## ZnSnO2 in Imma, no. 74
optB88-vdW results
volume: 17.2 Å³/atom

## HfNbCN in R3m, no. 160
PET-OMat-S (machine-learned potential) results
formation energy: -1.15 eV/atom

## yttrium orthoaluminate in Imma, no. 74
GGA-PBEsol results
electron effective mass: 0.78 m_e

## ZrSiC2 in P63mc, no. 186, ε_biax = +1% in the (0001) plane
PET-OMat-S+D3(BJ) (machine-learned potential) results
energy relative to the unstrained cell: 2.496 meV/atom
mean in-plane stress, positive in tension: 2.972 GPa

## FePtNi2 in P-3m1, no. 164
EAM (force field) results
shear modulus (Hill average): 54.02 GPa
Young's modulus (Hill average): 146.7 GPa
elastic constant C11: 236.9 GPa
elastic constant C12: 159.9 GPa
elastic constant C13: 115.9 GPa
elastic constant C33: 295.6 GPa

## AgCu3O2 in R-3m
AM05 results
volume: 13.8 Å³/atom

## ordered SnS1.5Te0.5 in C2, no. 5, at 0.5 GPa
B3PW91 results
calculated band gap: 2.62 eV

## AlIn5SbAs5 in Pm, no. 6
r2SCAN meta-GGA results
calculated band gap: 0.25 eV

## Cd3SeTe2 in I-4m2, -2.4% uniaxial strain along [100]
GGA-PBE results
electron effective mass: 0.05 m_e

## VC in P-6m2, +2% biaxial strain in the (0001) plane, other dimensions held
WC results
remark: without LO-TO splitting
highest zone-center phonon: 491 cm-1

## ordered Sn0.5Si0.5Se2 in Fmm2, no. 42
MACE-MPA-0 (machine-learned potential) results
shear modulus (Hill average): 8.88 GPa
Young's modulus (Hill average): 22.19 GPa
Poisson's ratio (Hill average): 0.249
longitudinal speed of sound in a polycrystal: 2.651 km/s
transverse speed of sound in a polycrystal: 1.533 km/s
elastic Debye temperature: 156.6 K

## RhCu2Al6 in C2/m, no. 12, at 15 GPa
optB88-vdW results
calculated band gap: 0.00 eV